Simulation summary

Al–Ag pair (neutral atoms, isolated), state: lowest found, energy reference: free atoms | scalar-relativistic ωB97M-V (remark: not checked against measurements) | interaction energy ΔE<sub>int</sub> at 1.8 Å: 1.375 eV | interaction energy ΔE<sub>int</sub> at 2 Å: -0.717 eV | interaction energy ΔE<sub>int</sub> at 2.2 Å: -1.636 eV